Simulation summary

K$_2$MnHgCl$_6$ (110) (P-1) (thickness t = 14.4 Å) was studied in HISS (remark: not the ground state), where its electron affinity equals 3.55 eV.

Bi substituting for Re in a sheet of ZrReS4 (1 in 6) was studied in DFT (PBEsol), where its electron affinity equals 5.62 eV.

The (11-20) surface of Mg2Cd3SeTe4 (R3m) (6.8 Å film) was studied in HSE12, where its electron affinity equals 3.36 eV.

TlAt (001) (Fm-3m) (thickness t = 10.5 Å) was studied in HLE17, where its electron affinity equals 3.35 eV.

A two-dimensional crystal of Ag$_2$CdP$_2$S$_6$ was studied in r2SCAN meta-GGA, where its electron affinity equals 3.89 eV.

The (100) surface of SrAgTeF (P4/nmm) (8.6 Å film) was studied in DFT (PBEsol), where its electron affinity equals 2.45 eV.

ErTlSe$_2$ (11-20) (R-3m) (thickness t = 4.1 Å) was studied in HSE06 hybrid DFT, where its electron affinity equals 2.93 eV.

Cd$_4$ZnS$_4$Se (100) (Imm2) (thickness t = 8.1 Å) was studied in DFT (PBEsol), where its electron affinity equals 4.26 eV.

The (10-11) surface of SrMg2As2 (P-3m1) (13.5 Å film) was studied in HSE06 hybrid DFT, where its electron affinity equals 2.10 eV.

Mg$_3$WN$_3$ (001) (Cmcm) (thickness t = 4.4 Å) was studied in HSE06 hybrid DFT, where its electron affinity equals 2.52 eV.

A two-dimensional crystal of PdTeO$_3$ (P2$_1$/m) (1 layer thick) was studied in r2SCAN meta-GGA, where its electron affinity equals 3.43 eV.

Within DFT (PBEsol), Cs$_2$Zn$_2$STe$_2$ (010) (C2/m) (thickness t = 11.0 Å) is found to have an electron affinity of 2.47 eV.

A slab model of the (10-10) surface of CsBr (thickness: approx. 13 Å) was studied in DFT (PBEsol), where its electron affinity equals 0.87 eV.

The (010) surface of AgGaO2 (Pna21) (3.5 Å film) was studied in DFT (PBEsol), where its electron affinity equals 4.83 eV.

A two-dimensional crystal of TiBr$_2$ (C2/m) (2L) was studied in HSE06+D3, where its electron affinity equals 4.10 eV.

The (100) surface of LiAg3Cl4 (I-42m) (11.6 Å film) was studied in HSE06 hybrid DFT, where its electron affinity equals 4.73 eV.

LiLuSTe (11-20) (P3m1) (thickness t = 8.2 Å) was studied in HSE06 hybrid DFT, where its electron affinity equals 2.68 eV.

Within HSE06+D3(BJ), a sheet of USeO5 (P21/m) (2 layers) is found to have an electron affinity of 3.90 eV.

CaWO$_4$ (100) (I4$_1$/amd) (thickness t = 7.4 Å) was studied in HSE06 hybrid DFT, where its electron affinity equals 2.45 eV.

In$_3$Ga$_2$As$_3$Sb$_2$ (010) (Imm2) (thickness t = 4.3 Å) was studied in r2SCAN meta-GGA, where its electron affinity equals 4.10 eV.

Within DFT-LDA, YAgOSe (11-20) (R-3m) (thickness t = 3.9 Å) is found to have an electron affinity of 4.07 eV.

A two-dimensional crystal of Sn$_3$GeS$_4$Se$_4$ (Pm) (1 layer thick) was studied in r²SCAN+D3(BJ), where its electron affinity equals 5.42 eV.

Within PBEsol+D3, Zn$_5$S$_4$Te (100) (I-4) (thickness t = 8.7 Å) is found to have an electron affinity of 3.60 eV.

Within HSE06 hybrid DFT, In$_3$Al$_2$P$_4$Sb (11-20) (R3m) (thickness t = 6.2 Å) is found to have an electron affinity of 4.57 eV.